First-principles data

According to r2SCAN with HSE06's shift, a-Ti₀.₅₂Nb₀.₄₈O₂.₂₄ (remark: a learned potential made the glass) has a theoretical Tauc gap of 4.014 eV and a refractive index at 633 nm of 2.346.

At the r2SCAN with HSE06's shift level, a-Al₀.₈₄Ta₀.₁₆O₁.₆₆ (remark: a learned potential made the glass) shows a theoretical Tauc gap of 5.162 eV and a refractive index at 633 nm of 1.780.

According to r2SCAN with HSE06's shift, amorphous aluminum barium boron oxynitride (Ba/(Al+Ba+B) = 0.22, B/(Al+Ba+B) = 0.05, N/(N+O) = 0.47) (remark: a learned potential made the glass) has a theoretical Tauc gap of 3.737 eV and a refractive index at 633 nm of 1.898.

According to r2SCAN with HSE06's shift, amorphous Hf41Al34Si25 oxide (remark: a learned potential made the glass) has a theoretical Tauc gap of 5.826 eV and a refractive index at 633 nm of 1.829.

At the r2SCAN with HSE06's shift level, amorphous Si21Sb17Te62 (remark: a learned potential made the glass; this method failed a lab check: Tauc gap, between like materials) shows a theoretical Tauc gap of 1.002 eV.

According to r2SCAN with HSE06's shift, a-Ta₀.₇₁Hf₀.₂₂Zr₀.₀₇O₂.₃₅ (remark: a learned potential made the glass) has a theoretical Tauc gap of 4.765 eV and a refractive index at 633 nm of 2.109.

According to r2SCAN with HSE06's shift, a-Zr₀.₂₃Si₀.₂₁Te₀.₅₆O₂ (remark: a learned potential made the glass) has a theoretical Tauc gap of 3.836 eV and a refractive index at 633 nm of 2.033.

At the r2SCAN with HSE06's shift level, a-Hf₀.₄₄La₀.₃₇Al₀.₁₉O₁.₇₂ (remark: a learned potential made the glass) shows a theoretical Tauc gap of 5.545 eV and a refractive index at 633 nm of 2.005.

At the r2SCAN with HSE06's shift level, amorphous silicon boron oxynitride (B/(Si+B) = 0.48, N/(N+O) = 0.06) (remark: a learned potential made the glass) shows a theoretical Tauc gap of 6.710 eV and a refractive index at 633 nm of 1.499.

At the r2SCAN with HSE06's shift level, a-Ge₀.₂₅As₀.₄₄Se₀.₃₁ (remark: a learned potential made the glass; this method failed a lab check: Tauc gap, between like materials) shows a theoretical Tauc gap of 0.994 eV.

According to r2SCAN with HSE06's shift, amorphous 74.3SiO$_2$·8.6P$_2$O$_5$·11.4CaO·5.7Y$_2$O$_3$ (remark: a learned potential made the glass) has a theoretical Tauc gap of 6.939 eV and a refractive index at 633 nm of 1.542.

According to r2SCAN with HSE06's shift, amorphous Al58Si22Sr20 oxide (remark: a learned potential made the glass) has a theoretical Tauc gap of 5.764 eV and a refractive index at 633 nm of 1.603.

According to r2SCAN with HSE06's shift, amorphous Al94Y6 oxide (remark: a learned potential made the glass) has a theoretical Tauc gap of 5.724 eV and a refractive index at 633 nm of 1.697.

At the r2SCAN with HSE06's shift level, amorphous silicon calcium oxynitride (Ca/(Si+Ca) = 0.29, N/(N+O) = 0.44) (remark: a learned potential made the glass) shows a theoretical Tauc gap of 4.988 eV and a refractive index at 633 nm of 1.779.

At the r2SCAN with HSE06's shift level, a-Zr₀.₉₂Ba₀.₀₈O₁.₉₂ (remark: a learned potential made the glass) shows a theoretical Tauc gap of 5.095 eV and a refractive index at 633 nm of 2.142.

At the r2SCAN with HSE06's shift level, amorphous Ge16Te84 (remark: a learned potential made the glass; this method failed a lab check: Tauc gap, between like materials) shows a theoretical Tauc gap of 0.576 eV.

According to r2SCAN with HSE06's shift, a-Zr₀.₅₆Si₀.₂₈Al₀.₁₁Hf₀.₀₅O₁.₉₅ (remark: a learned potential made the glass) has a theoretical Tauc gap of 5.270 eV and a refractive index at 633 nm of 1.927.

According to r2SCAN with HSE06's shift, a-Al₀.₆₉B₀.₂₁Li₀.₀₅Si₀.₀₅O₁.₄₈ (remark: a learned potential made the glass) has a theoretical Tauc gap of 5.981 eV and a refractive index at 633 nm of 1.623.

According to r2SCAN with HSE06's shift, a-Ge₀.₁₈Sb₀.₂₉Te₀.₂₂S₀.₃₁ (remark: a learned potential made the glass; this method failed a lab check: Tauc gap, between like materials) has a theoretical Tauc gap of 0.821 eV.

According to r2SCAN with HSE06's shift, a-Ta₀.₆₉Ga₀.₂₆Bi₀.₀₅O₂.₁₉ (remark: a learned potential made the glass) has a theoretical Tauc gap of 4.736 eV and a refractive index at 633 nm of 2.055.

At the r2SCAN with HSE06's shift level, a-Si₀.₆B₀.₃₄P₀.₀₆O₁.₈₆ (remark: a learned potential made the glass) shows a theoretical Tauc gap of 8.139 eV and a refractive index at 633 nm of 1.458.

At the r2SCAN with HSE06's shift level, amorphous silicon boron zirconium oxynitride (B/(Si+B+Zr) = 0.16, Zr/(Si+B+Zr) = 0.09, N/(N+O) = 0.25) (remark: a learned potential made the glass) shows a theoretical Tauc gap of 4.587 eV and a refractive index at 633 nm of 1.664.

According to r2SCAN with HSE06's shift, a-Ta₀.₃₃Ti₀.₂₈Te₀.₃₉O₂.₁₇ (remark: a learned potential made the glass) has a theoretical Tauc gap of 3.810 eV and a refractive index at 633 nm of 2.184.

According to r2SCAN with HSE06's shift, amorphous Sb24Ge14Te62 (remark: a learned potential made the glass; this method failed a lab check: Tauc gap, between like materials) has a theoretical Tauc gap of 0.598 eV.